compound & space group & case & expt. & functional & remark & m$_e$* [m₀] \\
\hline
HfZrS2Se2 & Cm & +2.25% uniaxial strain along [001] & - & PBE+D3(BJ) & - & 0.49 \\
rhombohedral ordered Sn$_{0.2}$Si$_{0.8}$C & #160 & -1.5% biaxial strain in the (10-10) plane & - & PBEsol & - & 0.36 \\
WMoSe2Te2 & P-6m2 & +0.75% biaxial strain in the (0001) plane & - & PBE+D3(BJ) & - & 0.67 \\
orthorhombic ordered GaP$_{0.25}$As$_{0.75}$ & #38 & - & GaP0.25As0.75 (alloy, F-43m): electron mass 0.15 m_e (5.7e+18 carriers per cm³, 300 K, n-type, reflectivity and Faraday rotation) & LDA & - & 0.04 \\
cadmium fluoride & - & 2D sheet, +3.2% uniaxial strain along a shortest lattice vector, other dimensions held & - & PBEsol & - & 0.55 \\
rhombohedral sodium bismuth hafnium oxide (NaBiHf$_2$O$_6$) & #146 & at 4 GPa & - & GLLB-SC & - & 0.59 \\
InPO4 & P3121 & +4.5% shear strain between [1-100] and [11-20] & - & r²SCAN+rVV10 & - & 0.48 \\
cubic LaNaO$_6$SrTe & #216 & - & - & PBE & doubtful & 2.45 \\